## monoclinic YMg<sub>5</sub>Pt<sub>6</sub> (space group P2/m)
DFT-r2SCAN results
DOS at the Fermi level (SOC included): 0.25 per eV per atom
spin-orbit-corrected cohesive energy E<sub>coh</sub>: 4.53 eV/atom

## orthorhombic NbWMo<sub>2</sub>B<sub>4</sub> (space group Amm2)
DFT-r2SCAN results
DOS at the Fermi level (SOC included): 0.38 per eV per atom

## monoclinic Fe<sub>3</sub>Ni<sub>6</sub>Ir (space group P2<sub>1</sub>/m)
DFT-r2SCAN results
DOS at the Fermi level (SOC included): 0.69 per eV per atom
spin-orbit-corrected cohesive energy E<sub>coh</sub>: 4.83 eV/atom

## monoclinic CaYAu<sub>6</sub> (space group C2/m)
DFT-r2SCAN results
DOS at the Fermi level (SOC included): 0.37 per eV per atom

## cubic PdAg<sub>2</sub>Au (space group F-43m)
DFT-r2SCAN results
DOS at the Fermi level (SOC included): 0.27 per eV per atom

## ZrRhAu2 (space group P4/nmm)
DFT-r2SCAN results
DOS at the Fermi level (SOC included): 0.53 per eV per atom

## cubic MgTaNi<sub>4</sub> (space group F-43m)
DFT-r2SCAN results
DOS at the Fermi level (SOC included): 0.88 per eV per atom
spin-orbit-corrected cohesive energy E<sub>coh</sub>: 4.78 eV/atom

## orthorhombic Ta<sub>6</sub>Nb<sub>5</sub>Pt (space group Immm)
DFT-r2SCAN results
DOS at the Fermi level (SOC included): 0.89 per eV per atom
spin-orbit-corrected cohesive energy E<sub>coh</sub>: 7.00 eV/atom

## hexagonal Hf<sub>2</sub>BSb (space group P6<sub>3</sub>/mmc)
DFT-r2SCAN results
DOS at the Fermi level (SOC included): 0.47 per eV per atom

## monoclinic WNi<sub>4</sub>Cu (space group C2/m)
DFT-r2SCAN results
DOS at the Fermi level (SOC included): 0.87 per eV per atom
spin-orbit-corrected cohesive energy E<sub>coh</sub>: 4.92 eV/atom

## orthorhombic Te (tellurium) (space group Cmmm)
r²SCAN+rVV10 results
DOS at the Fermi level (SOC included): 0.49 per eV per atom

## BaIr2Ge2 (space group P21/c)
DFT-r2SCAN results
DOS at the Fermi level (SOC included): 0.34 per eV per atom